DFT results

A neutral Hf-on-Sn antisite (next to 6 S) in HfSn2S5Se [P3m1] (36-atom cell, from the pure elements) was studied in PBE+D3(BJ), where its formation energy equals -2.84 eV.
A neutral Pt_Pd center in Ir2PtPdSi4 [Pm] (32-site supercell, all Δμ = 0 relative to the elemental phases) was studied in PET-MAD-S 1.6 (machine-learned potential), where its formation energy equals -0.41 eV.
A neutral V_Si center in PtPdSi [F-43m] (24-site supercell, all Δμ = 0 relative to the elemental phases) was studied in r2SCAN, where its formation energy equals 1.97 eV.
Within PBE, a neutral V_Mg center in antifluorite magnesium stannide [Fm-3m] (24-site supercell, μ_Sn at the Sn-rich limit) (remark: doubtful) is found to have a formation energy of 0.85 eV.
Within PBEsol, a neutral O interstitial in beta-MoB2 [R-3m] (24-atom cell, B-rich) is found to have a formation energy of 1.55 eV.
A neutral Te_S center (site 3 of 3) in a sheet of ordered HfTe1.5S1.5 (biaxial strain ε∥ = +1%, cell size 32 atoms, pure-element references) was studied in r2SCAN, where its formation energy equals 1.09 eV.
A neutral Ti_i center in delta′-dititanium nitride (30-site supercell, μ_N at the N-rich limit) was studied in r2SCAN, where its formation energy equals 6.51 eV.
Within PBEsol, a neutral As-on-In antisite (site 3 of 3) in In3GaAs4 [P1] (32-atom cell, from the pure elements) (remark: doubtful) is found to have a formation energy of 1.54 eV.
A neutral P vacancy (next to 3 Al and 1 In) in InAl2P3 [P3m1] (under -2.4% of biaxial strain in the (0001) plane ({111} on the underlying cubic axes), 24-atom cell, from the pure elements) was studied in PBEsol, where its formation energy equals 3.30 eV.
A neutral V_O center (next to 1 Al and 1 Ta) in barium aluminum tantalate [P4/mmm] (40-site supercell, all Δμ = 0 relative to the elemental phases) was studied in SevenNet-l3i5+D3(BJ) (machine-learned potential), where its formation energy equals 5.48 eV.
A neutral K vacancy in KZnLaH6 [P3m1] (54-atom cell, from the pure elements) was studied in WC (remark: doubtful: it includes the strain energy of another functional's geometry), where its formation energy equals 2.21 eV.
Within PBEsol, a neutral C_i center in rutile titanium dioxide (24-site supercell, μ_O at the O-rich limit) is found to have a formation energy of 4.94 eV.